DFT results

At the r²SCAN+rVV10 level, the reaction OH* + Si(nBu)(OH)3 → C4H11O3Si* + H2O (Si(nBu)(OH)3 = butyltrihydroxysilane) on amorphous SiO2 with 4.1×10¹⁴ OH/cm² (in-plane cell area 1.45 nm²) (remark: not checked against measurements; one patch of a glass that a learned potential made; the reference surface relaxed to a lower form; the slab has a lower form) shows an energy change of reaction from isolated reactants to adsorbed products of -0.88 eV, an E(separated products) − E(separated reactants) of -0.67 eV and a by-product desorption energy of 0.21 eV.

According to harmonic transition-state theory on optB88-vdW//rev-vdW-DF2, MoOCl3* → MoCl3* + O* on the Mo/N-terminated β-Mo2N(001) surface (remark: the same calculation in rev-vdW-DF2 missed its lab check on barriers; it probably has a faster way to split) has a log10 of the forward rate constant in s⁻¹ at 200 °C of -4.0, a log10 of the forward rate constant in s⁻¹ at 300 °C of -0.8, a log10 of the forward rate constant in s⁻¹ at 400 °C of 1.4, a log10 of the reverse rate constant in s⁻¹ at 300 °C, per site at unit coverages of 6.2 and a log10 of the probability of reaction per surface impingement from the gas at 300 °C of 0.0.

According to optB88-vdW//rev-vdW-DF2, CH3N(CH3)CHCH(CH3)O adsorbed on Si-terminated NiSi2(111) (remark: the same calculation in rev-vdW-DF2 missed its lab check) has a formation energy referenced to gas-phase CH4, H2O, NH3 and H2 of 3.33 eV.

At the LAK on r²SCAN geometries level, an O atom (bonded to 2 Ga and 1 Zn; 3.60 Å from the defect) at interstitial H (charge -1; as H on metal; nearest metals Ga at 1.6 Å, Ga at 2.5 Å, In at 2.7 Å, Ga at 3.2 Å and Ga at 3.8 Å) in low-density amorphous InGaZnO4 (5.24 g/cm³) (remark: such values missed their lab check; a learned potential made the glass; usually not the lowest form at this charge) shows a C_Q(¹⁷O) of 4.82 MHz.

According to ωB97M-V/SMD//B3LYP-D4 with no outer waters, [Cu(C4H4O5)(H2O)5] in aqueous solution (octahedral, doublet, ligand bound by 1 carboxyl O, protonated at alcohol O; ligand, in any protonation state: L-malate) has a WBI(Cu–O_carboxyl) of 0.23, a smallest WBI between Cu and a coordinated water molecule of 0.07 and a highest Wiberg bond index (WBI) between Cu and a coordinated water molecule of 0.19.

At the HSE06 on r²SCAN geometries level, the (111) ISF in Ge (germanium) in Fd-3m, cubic (ε_xx = ε_yy = +2%, with x and y in the plane) (remark: not checked against measurements; the cell has little or no gap) shows a fault energy per unit area of 87.3 mJ/m².

At the HSE06 level, Mo on Y's site in cubic Y2O3 in Ia-3 (on the 8a site with 6 O neighbours at a mean 2.28 Å) (remark: less sure for a partly filled d or f shell; the host's gap may be too narrow) shows an ε(2+/3+) − E_v of 1.83 eV, an E_c − ε(2+/3+) of 3.82 eV, an ε(1+/2+) − E_v of 2.60 eV, an E_c − ε(1+/2+) of 3.06 eV, an ε(0/1+) − E_v of 3.23 eV and a donor ionization energy (0/1+) of 2.43 eV.

At the rev-vdW-DF2//r²SCAN+rVV10 level, the etch step (*N)2(*NH)Zr(NH2) + HCl(g) → (*N)2(*NH)ZrCl + NH3(g) (HCl replacing NH2; Zr in place of the reacting Si atom; the site also has a dative bond to *NH) on β-Si3N4(0001) surface with 6.0 NH2 groups and 6.0 NH groups per nm² (A_cell = 1.50 nm²) (remark: r2SCAN+rVV10 missed its lab check on barriers; a barrierless path may exist; a higher saddle may lie on the way; the saddle covers only a later part of the step; the saddle covers only part of the step; the saddle may be that of another motion) shows an E_a,rev (from adsorbed products) of 0.26 eV.